{"formula": "initially bare a-Al₂O₃ after replacement of 0.9 O/nm² with Cl (2 Cl per O replaced)", "case": "1.11 nm² surface cell", "xc": "r2SCAN+rVV10", "remark": "a rebuilt layer, which a real surface needn't reach; one patch of a glass that a learned potential made", "broken backbonds per supercell": 1}